Calculated properties

Crystal; Space group; System; expt.; Functional; Remark; Result
LaCN₂F; P2₁/m; (110) face, 12.6 Å film; -; HISS; -; computed E_g^dir 4.974 eV
CdMn2Br6; -; neutral Cd vacancy in a sheet, 36-atom cell, from the pure elements; -; HSE06; doubtful: it includes the strain energy of another functional's geometry; formation energy 4.8 eV
Sr6MgAg; I4/mmm; -; -; MACE-MPA-0 (machine-learned potential); -; V/N 44 Å3/atom
YIrO₅; C2/c; S_O defect (site 1 of 3), 1 in 20; -; HSE06; -; electronic density of states near the Fermi level (within about 0.4 eV) 0.138 states/eV per atom
ScIn₃Al₄N₈; P3m1; Cd_Al defect (site 2 of 4), 8.33% Cd; -; BEEF-vdW; doubtful; "M_tot per cell 0.499 Bohr magnetons; maximum local spin moment 0.069 Bohr magnetons"
In₂Ga₂SSe₃; Pm; two-dimensional (2D) nanosheet, 2 layers; -; mTASK; -; hole effective mass (harmonic mean over directions) 5.233 mₑ
Ag₂InGaSe₂Te₂; C2; (100) face, 9.3 Å film; -; r2SCAN; doubtful: the cells may differ in a second way, such as a distortion that only some of them made, so their differences needn't come from the stated change; computed VBM–CBM gap 1.7 eV
Mg₅Cu; P6̄2m; (101̄0) face, 4.6 Å film; -; TM; -; E_vac − E_F 3.5 eV
Co₂Ni₃Al₂; C2/m; (100) face, 7.5 Å film; -; r2SCAN; -; "electronic density of states near the Fermi level (within about 0.2 eV) 0.594 states/eV per atom; spin polarization around the Fermi energy -41.15 %; maximum local spin moment 1.916 Bohr magnetons"
GdTl₉Te₆; I4/m; -; -; HSE06+SOC; doubtful; "computed largest gap near E_F 0.518 eV; computed E_LUMO − E_HOMO 0.518 eV"
ZrTiN; Pmmn; -; -; HISS; -; bulk modulus B 176 GPa
CoNiInSb; Pmma; -; -; r²SCAN+rVV10; -; "electronic density of states near the Fermi level (within about 0.4 eV) 0.542 states/eV per atom; spin polarization around the Fermi energy -19.02 %; maximum local spin moment 1.278 Bohr magnetons"
HfNi₂Te₃; C2/m; (110) face, 11.2 Å film; -; r2SCAN; -; surface energy γ 0.5 J/m^2
Ti₂MoAu; P4/mmm; (110) face, 4.5 Å film; -; r2SCAN; -; surface energy γ 2.0 J/m^2
C15 YbCo₂; -; Co_Yb× defect, 24-atom cell; -; PBEsol; doubtful; "electronic density of states near the Fermi level (within about 0.4 eV) 2.544 states/eV per atom; M_tot per cell 24.37 Bohr magnetons"
HfO2; P42/nmc; (101) surface, 11.7 Å film; bulk HfO2 (amorphous): band gap 5.7 eV (electron energy loss spectroscopy); HSE06; -; computed VBM–CBM gap 5.9 eV